Calculated properties

We ran r²SCAN-D4//ωB97X-D3(BJ) on the gas-phase dissociation Hf(NMe2)3(SMe) → Hf(NMe2)2(SMe) + NMe2 (remark: not checked against measurements) and found that its bond dissociation energy D_0 is 3.94 eV. When the gas-phase dissociation MoCl(NCMe)2 → MoCl(NCMe) + MeCN (NCMe: acetonitrile) is calculated with B2GP-PLYP-D3(BJ)//ωB97X-D3(BJ) (remark: not checked against measurements; a ground state's spin is unsure), the bond dissociation energy D_0 is 2.17 eV.